H interstitial in amorphous In-Ga-Mg-O (In:Ga:Mg = 1:1:1), mean over O sites bonded to 3 In + 1 Mg by r2SCAN meta-GGA (remark: a learned potential made the glass; not checked against measurements) → site energy relative to the O-site mean in charge state +1 -0.06 eV
H interstitial in amorphous In-Sn-O (In:Sn = 5:1), mean over O sites bonded to 2 In + 1 Sn by r2SCAN meta-GGA (remark: a learned potential made the glass; not checked against measurements) → site energy relative to the O-site mean in charge state +1 -0.15 eV
H interstitial in amorphous In-Al-Zn-O (In:Al:Zn = 3:1:2), mean over O sites bonded to 3 In by r2SCAN meta-GGA (remark: a learned potential made the glass; not checked against measurements) → site energy relative to the O-site mean in charge state +1 -0.21 eV
H interstitial in amorphous In-W-Zn-O (In:W:Zn = 3:1:2), mean over O sites bonded to 4 In by r2SCAN meta-GGA (remark: a learned potential made the glass; not checked against measurements) → site energy relative to the O-site mean in charge state +1 0.01 eV